First-principles data

At the rev-vdW-DF2 level, NH2N adsorbed on Mo(111) shows a closest N(ads)–Mo(surf) contact of 2.07 Å, an internal N-N bond length of the adsorbate of 1.45 Å and a d(N–H) in the adsorbate of 1.03 Å.